Simulation summary

aluminium nitride (AlN), Mg_Al–Hf_Al complex, charge +1, spin 1/2, about Cs symmetry, nucleus: Mg with 4 N at 1.99 to 2.18 Å, part of the defect, 2.18 Å from the atom with the most spin / DD-PBE0 on HSE06 geometries (remark: the isotropic part lacks core polarization) / ²⁵Mg Fermi contact term a_iso: 7.78 MHz / b(²⁵Mg) = (A∥ − a)/2: -2.20 MHz